SnGe4Se6 [C2/m] by r2SCAN -> mass density 5.408 g/cc, mean nearest-neighbour (NN) spacing 2.629 Å, cell parameter a 6.907 Å, lattice parameter b 11.91 Å, lattice parameter c 6.925 Å, conventional-cell β 107.9 deg
BiPt2Dy2Sb [P-4m2] by PBEsol -> mass density 12.08 g/cc, mean nearest-neighbour (NN) spacing 2.847 Å, average bond length from Sb to its 4 closest atoms 2.822 Å, average bond length from Bi to its 4 closest atoms 2.895 Å
AuNa2Br [Fm-3m] by PBEsol -> mass density 5.650 g/cc, mean nearest-neighbour (NN) spacing 3.135 Å, cell parameter a 7.240 Å, average Na-site bond length (8 nearest neighbors) 3.135 Å
In2SSe2 [I41md] by r2SCAN -> mass density 4.099 g/cc, mean nearest-neighbour (NN) spacing 2.491 Å, cell parameter a 7.483 Å, lattice parameter c 12.14 Å, average In-site bond length (4 nearest neighbors) 2.585 Å
SrThBr6 [R-3] by r2SCAN -> mass density 4.363 g/cc, mean nearest-neighbour (NN) spacing 2.876 Å, cell parameter a 7.208 Å, lattice parameter c 20.28 Å, average Br-site bond length (2 nearest neighbors) 2.957 Å
MgCaAsH [P4/nmm] by HSE06 -> mass density 3.158 g/cc, mean nearest-neighbour (NN) spacing 2.503 Å, cell parameter a 4.165 Å, lattice parameter c 8.505 Å, average As-site bond length (4 nearest neighbors) 2.650 Å
AuGa2AlAs4 [I-42m] by r2SCAN -> mass density 5.948 g/cc, mean nearest-neighbour (NN) spacing 2.458 Å, cell parameter a 5.575 Å, lattice parameter c 11.91 Å, average Au-site bond length (4 nearest neighbors) 2.520 Å
BaCa4Bi2O2 [Pmm2] by HSE06 -> mass density 5.218 g/cc, mean nearest-neighbour (NN) spacing 2.606 Å, cell parameter a 4.859 Å, lattice parameter b 5.023 Å, lattice parameter c 9.748 Å, average bond length from Ba to its 2 closest atoms 2.564 Å
Pd3AgCa8 [P422] by r2SCAN -> mass density 3.637 g/cc, mean nearest-neighbour (NN) spacing 3.070 Å
Hg4PbTe3Se2 [C2/m] by r2SCAN -> mass density 9.354 g/cc, mean nearest-neighbour (NN) spacing 2.920 Å, cell parameter a 14.24 Å, lattice parameter b 4.318 Å, lattice parameter c 10.43 Å, conventional-cell β 120.9 deg
Al2Ni [Cmcm] by r2SCAN -> mass density 4.770 g/cc, mean nearest-neighbour (NN) spacing 2.518 Å, cell parameter a 3.512 Å, lattice parameter b 11.53 Å, lattice parameter c 3.874 Å, average Ni-site bond length (12 nearest neighbors) 2.654 Å
lutetium orthoaluminate [P21/m] by HSE06 -> mass density 6.407 g/cc, mean nearest-neighbour (NN) spacing 1.877 Å, cell parameter a 5.325 Å, lattice parameter b 3.420 Å, lattice parameter c 7.516 Å, conventional-cell β 108.8 deg [lab value: LuAlO3 (perovskite, Pnma): density 8.34 g/cm³ (single crystal)]
SnSrF6 [R-3] by PBEsol -> mass density 3.268 g/cc, mean nearest-neighbour (NN) spacing 2.030 Å
PdIr2Zr [P4/mmm] by r2SCAN -> mass density 15.49 g/cc, mean nearest-neighbour (NN) spacing 2.795 Å, cell parameter a 3.994 Å, lattice parameter c 3.911 Å, average Pd-site bond length (12 nearest neighbors) 2.805 Å
Cd2I3Cl3 [C2], biaxial ε_∥ = +3%, (001) plane by PBEsol -> mass density 3.384 g/cc, mean nearest-neighbour (NN) spacing 2.574 Å, shortest Cl nearest-neighbour distance 2.490 Å, longest Cl–neighbour distance in the first coordination sphere 2.559 Å
Co4RhNb [F-43m] by r2SCAN -> mass density 9.643 g/cc, mean nearest-neighbour (NN) spacing 2.494 Å, cell parameter a 6.674 Å, average Rh-site bond length (16 nearest neighbors) 2.797 Å
InScCO [R-3m] by r2SCAN -> mass density 5.598 g/cc, mean nearest-neighbour (NN) spacing 2.219 Å, cell parameter a 3.426 Å, lattice parameter c 32.87 Å, average In-site bond length (4 nearest neighbors) 2.205 Å
AuPt2 [P-3m1] by r2SCAN -> mass density 20.36 g/cc, mean nearest-neighbour (NN) spacing 2.804 Å, cell parameter a 2.805 Å, lattice parameter c 7.026 Å, average Au-site bond length (12 nearest neighbors) 2.837 Å
Mg2Zn3S2Se3 [R3m] by r2SCAN -> mass density 3.987 g/cc, mean nearest-neighbour (NN) spacing 2.423 Å, cell parameter a 4.000 Å, lattice parameter c 49.21 Å, average Mg-site bond length (4 nearest neighbors) 2.488 Å
Pd5Ge2Si3 [P4/mmm] by r2SCAN -> mass density 8.454 g/cc, mean nearest-neighbour (NN) spacing 2.608 Å, cell parameter a 2.960 Å, lattice parameter c 17.08 Å, Pd-site bond distance averaged over the first neighbor shell 2.873 Å
Y4Lu2WO12 [P-1] by r2SCAN -> mass density 7.120 g/cc, mean nearest-neighbour (NN) spacing 2.084 Å, cell parameter a 6.361 Å, lattice parameter b 6.399 Å, lattice parameter c 6.446 Å, average bond length from Y to its 7 closest atoms 2.340 Å
B6NP5 [P3m1] by r2SCAN -> mass density 3.005 g/cc, mean nearest-neighbour (NN) spacing 1.865 Å, cell parameter a 3.127 Å, lattice parameter c 15.25 Å, B-site bond distance averaged over the first neighbor shell 1.909 Å
FeCa4 [Pm-3m] by r2SCAN -> mass density 1.946 g/cc, mean nearest-neighbour (NN) spacing 3.082 Å, cell parameter a 5.692 Å, average Fe-site bond length (6 nearest neighbors) 2.846 Å
Bi3Sb3WO12 [R3] by r2SCAN -> mass density 7.538 g/cc, mean nearest-neighbour (NN) spacing 2.002 Å, cell parameter a 10.60 Å, lattice parameter c 9.290 Å, average bond length from Bi to its 7 closest atoms 2.575 Å, average bond length from Sb to its 7 closest atoms 2.566 Å